BiScO3 (Pcca) by r2SCAN → electron density of states mass 0.45 m_e, effective density of conduction states at 300 K 7.6e+18 per cm³, distance to the next conduction band 0.97 eV, hole mass 1.4 m_e, hole density of states mass 1.8 m_e, effective density of valence states at 300 K 6.2e+19 per cm³
Rb2LiCrI6 (C2/m) by r²SCAN+U+rVV10 → electron density of states mass 5.7 m_e, effective density of conduction states at 300 K 3.4e+20 per cm³, distance to the next conduction band of its spin 0.00 eV, hole mass 1.1 m_e, hole density of states mass 1.3 m_e, effective density of valence states at 300 K 3.5e+19 per cm³
CsGaH4 (P42/nmc) by r2SCAN → electron density of states mass 0.85 m_e, effective density of conduction states at 300 K 2e+19 per cm³, distance to the next conduction band 0.12 eV, hole mass 2.8 m_e, hole density of states mass 6.8 m_e, effective density of valence states at 300 K 4.5e+20 per cm³
RbAgYCl5 (No. 15) by r²SCAN+rVV10 → electron density of states mass 0.70 m_e, effective density of conduction states at 300 K 1.5e+19 per cm³, distance to the next conduction band 0.37 eV, hole mass 3.4 m_e, hole density of states mass 2.7 m_e, effective density of valence states at 300 K 1.1e+20 per cm³
Li2PaRuO6 (No. 148) by r2SCAN → electron density of states mass 3.5 m_e, effective density of conduction states at 300 K 1.6e+20 per cm³, distance to the next conduction band of its spin 0.26 eV, hole mass 3.0 m_e, hole density of states mass 3.6 m_e, effective density of valence states at 300 K 1.7e+20 per cm³
Cs3BeCl5 (No. 140) by r²SCAN+rVV10 → electron density of states mass 0.39 m_e, effective density of conduction states at 300 K 6.1e+18 per cm³, distance to the next conduction band 0.70 eV, hole mass 3.3 m_e, hole density of states mass 14 m_e, effective density of valence states at 300 K 1.3e+21 per cm³
K2TlAcO4 (No. 10) by r2SCAN → electron density of states mass 0.36 m_e, effective density of conduction states at 300 K 5.3e+18 per cm³, distance to the next conduction band 3.49 eV, hole mass 2.6 m_e, hole density of states mass 2.6 m_e, effective density of valence states at 300 K 1e+20 per cm³
C20H15AuN2Sn (No. 15) by r²SCAN+rVV10 → electron density of states mass 8.4 m_e, effective density of conduction states at 300 K 6.1e+20 per cm³, distance to the next conduction band 0.00 eV, hole mass 6.4 m_e, hole density of states mass 7.9 m_e, effective density of valence states at 300 K 5.6e+20 per cm³
Bi6O5F8 (No. 1) by r2SCAN → electron density of states mass 0.77 m_e, effective density of conduction states at 300 K 1.7e+19 per cm³, distance to the next conduction band 0.69 eV, hole mass 14 m_e, hole density of states mass 12 m_e, effective density of valence states at 300 K 9.9e+20 per cm³
Li4TiTcO6 (No. 5) by r2SCAN → electron density of states mass 7.5 m_e, effective density of conduction states at 300 K 5.2e+20 per cm³, distance to the next conduction band of its spin 0.03 eV, hole mass 14 m_e, hole density of states mass 23 m_e, effective density of valence states at 300 K 2.7e+21 per cm³
Fr2MgTe2 (No. 72) by r²SCAN+rVV10 → electron density of states mass 0.22 m_e, effective density of conduction states at 300 K 2.6e+18 per cm³, distance to the next conduction band 1.04 eV, hole mass 1.4 m_e, hole density of states mass 1.3 m_e, effective density of valence states at 300 K 3.7e+19 per cm³
CsPuTe2 (R-3m) by r²SCAN+rVV10 → electron density of states mass 13 m_e, effective density of conduction states at 300 K 1.1e+21 per cm³, distance to the next conduction band of its spin 0.01 eV, distance to the conduction bottom of the other spin 1.05 eV, hole mass 0.37 m_e, hole density of states mass 0.34 m_e
Ca2AgCoN2 (No. 47) by r2SCAN → electron density of states mass 1.5 m_e, effective density of conduction states at 300 K 4.7e+19 per cm³, distance to the next conduction band of its spin 0.16 eV, hole mass 0.38 m_e, hole density of states mass 0.38 m_e, effective density of valence states at 300 K 6e+18 per cm³
Tl3NpSb3Se8 (No. 166) by r²SCAN+rVV10 → electron density of states mass 0.18 m_e, effective density of conduction states at 300 K 1.9e+18 per cm³, distance to the next conduction band of its spin 0.18 eV, hole mass 0.28 m_e, hole density of states mass 0.25 m_e, effective density of valence states at 300 K 3.1e+18 per cm³
Na3Sr2US6 (No. 12) by r²SCAN+rVV10 → electron density of states mass 14 m_e, effective density of conduction states at 300 K 1.4e+21 per cm³, distance to the next conduction band of its spin 0.00 eV, hole density of states mass 24 m_e, effective density of valence states at 300 K 2.9e+21 per cm³, distance to the next valence band of its spin 0.53 eV
FeSCl7 (No. 14) by r²SCAN+U+rVV10 → electron density of states mass 10 m_e, effective density of conduction states at 300 K 8e+20 per cm³, distance to the next conduction band of its spin 0.00 eV, hole mass 20 m_e, hole density of states mass 13 m_e, effective density of valence states at 300 K 1.2e+21 per cm³
VI2Br (No. 38) by r²SCAN+U+rVV10 → electron density of states mass 8.4 m_e, effective density of conduction states at 300 K 6.1e+20 per cm³, distance to the next conduction band of its spin 0.00 eV, hole mass 1.5 m_e, hole density of states mass 2.3 m_e, effective density of valence states at 300 K 8.8e+19 per cm³
Rb4InAsCl12 (P4/mmm) by r²SCAN+rVV10 → electron density of states mass 0.96 m_e, effective density of conduction states at 300 K 2.4e+19 per cm³, distance to the next conduction band 3.64 eV, hole mass 2.0 m_e, hole density of states mass 3.2 m_e, effective density of valence states at 300 K 1.5e+20 per cm³
C3H6Cl4CuN2O (No. 14) by r²SCAN+rVV10 → electron density of states mass 21 m_e, effective density of conduction states at 300 K 2.4e+21 per cm³, distance to the next conduction band of its spin 0.00 eV, hole mass 3.3 m_e, hole density of states mass 5.9 m_e, effective density of valence states at 300 K 3.6e+20 per cm³
Sr6Y2Al4O15 (No. 5) by r2SCAN → electron density of states mass 0.44 m_e, effective density of conduction states at 300 K 7.4e+18 per cm³, distance to the next conduction band 1.12 eV, hole mass 8.6 m_e, hole density of states mass 6.4 m_e, effective density of valence states at 300 K 4.1e+20 per cm³
Tl3F4 (R-3m) by r2SCAN → electron density of states mass 6.1 m_e, effective density of conduction states at 300 K 3.7e+20 per cm³, distance to the next conduction band 1.16 eV, hole mass 7.3 m_e, hole density of states mass 13 m_e, effective density of valence states at 300 K 1.1e+21 per cm³
C15H12ClNO5 (P-1) by r²SCAN+rVV10 → electron density of states mass 5.4 m_e, effective density of conduction states at 300 K 3.1e+20 per cm³, distance to the next conduction band 0.05 eV, hole mass 11 m_e, hole density of states mass 13 m_e, effective density of valence states at 300 K 1.2e+21 per cm³
RbBr2F11 (No. 140) by r2SCAN → electron density of states mass 4.7 m_e, effective density of conduction states at 300 K 2.6e+20 per cm³, distance to the next conduction band 0.07 eV, hole mass 25 m_e, hole density of states mass 19 m_e, effective density of valence states at 300 K 2.1e+21 per cm³
AgInSnSe4 (No. 74) by r²SCAN+rVV10 → electron density of states mass 0.081 m_e, effective density of conduction states at 300 K 5.8e+17 per cm³, distance to the next conduction band 0.34 eV, hole mass 0.71 m_e, hole density of states mass 3.9 m_e, effective density of valence states at 300 K 1.9e+20 per cm³
Ba4Zr3TiO12 (No. 107) by r2SCAN → electron density of states mass 1.3 m_e, effective density of conduction states at 300 K 3.9e+19 per cm³, distance to the next conduction band 0.02 eV, hole mass 2.2 m_e, hole density of states mass 4.4 m_e, effective density of valence states at 300 K 2.3e+20 per cm³
Sr9Cr5O18 (No. 36) by r²SCAN+U → electron density of states mass 10 m_e, effective density of conduction states at 300 K 8.3e+20 per cm³, distance to the next conduction band of its spin 0.00 eV, distance to the conduction bottom of the other spin 1.22 eV, hole mass 25 m_e, hole density of states mass 6.6 m_e
RbNbB2O6 (No. 31) by r2SCAN → electron density of states mass 1.3 m_e, effective density of conduction states at 300 K 3.7e+19 per cm³, distance to the next conduction band 0.23 eV, hole mass 2.3 m_e, hole density of states mass 5.5 m_e, effective density of valence states at 300 K 3.3e+20 per cm³
SrCa3F8 (No. 221) by r2SCAN → electron density of states mass 0.58 m_e, effective density of conduction states at 300 K 1.1e+19 per cm³, distance to the next conduction band 0.70 eV, hole mass 2.9 m_e, hole density of states mass 5.9 m_e, effective density of valence states at 300 K 3.6e+20 per cm³
TlMnFe2Cl8 (No. 1) by r²SCAN+U+rVV10 → electron density of states mass 9.2 m_e, effective density of conduction states at 300 K 7e+20 per cm³, distance to the next conduction band of its spin 0.06 eV, distance to the conduction bottom of the other spin 2.71 eV, hole mass 12 m_e, hole density of states mass 6.9 m_e
FeP5O15 (No. 11) by r²SCAN+U+rVV10 → electron density of states mass 18 m_e, effective density of conduction states at 300 K 2e+21 per cm³, distance to the next conduction band of its spin 0.00 eV, hole mass 5.3 m_e, hole mass within layers 3.7 m_e, hole density of states mass 4.0 m_e
K2HgSnS4 (No. 5) by r²SCAN+rVV10 → electron density of states mass 0.40 m_e, effective density of conduction states at 300 K 6.4e+18 per cm³, distance to the next conduction band 1.15 eV, hole mass 1.6 m_e, hole density of states mass 1.6 m_e, effective density of valence states at 300 K 5.1e+19 per cm³
Rb5PdPoO2 (No. 123) by r²SCAN+rVV10 → electron density of states mass 13 m_e, effective density of conduction states at 300 K 1.2e+21 per cm³, distance to the next conduction band of its spin 0.54 eV, hole mass 6.0 m_e, hole density of states mass 6.9 m_e, effective density of valence states at 300 K 4.6e+20 per cm³